NiY₆Ge₂ (No. 189)
functional: r2SCAN
N_4d(EF) of Y in states/(eV·Y atom): 0.82
N_3d(EF) of Ni in states/(eV·Ni atom): 0.43
N_4s(EF) of Ge in states/(eV·Ge atom): 0.023
N_4p(EF) of Ge in states/(eV·Ge atom): 0.32

Zr2RhAu (P4/mmm)
functional: r2SCAN
N_4d(EF) of Zr in states/(eV·Zr atom): 0.97
N_4d(EF) of Rh in states/(eV·Rh atom): 0.68
N_5d(EF) of Au in states/(eV·Au atom): 0.11

Pd₂GeSb (No. 14)
functional: r2SCAN
N_4d(EF) of Pd in states/(eV·Pd atom): 0.22
N_4s(EF) of Ge in states/(eV·Ge atom): 0.079
N_4p(EF) of Ge in states/(eV·Ge atom): 0.36
N_5s(EF) of Sb in states/(eV·Sb atom): 0.081
N_5p(EF) of Sb in states/(eV·Sb atom): 0.42

Pu₂SrLiN₄ (No. 63)
functional: r2SCAN
N_4d(EF) of Sr in states/(eV·Sr atom): 0.025
N_6d(EF) of Pu in states/(eV·Pu atom): 0.028
N_5f(EF) of Pu in states/(eV·Pu atom): 0.61
N_2p(EF) of N in states/(eV·N atom): 0.070